First-principles data

According to r2SCAN+rVV10, SnP2O3Cl8 [P-1] has an energy above the ground-state hull of 0.0 meV/atom, an E_coh of 3.54 eV/atom, a theoretical density of 2.63 g/cm^3 and an energy of formation including the spin-orbit interaction of -1.423 eV/atom. In experiments on it, the density is 2.52 g/cm³ (single crystal, X-ray density, X-ray diffraction).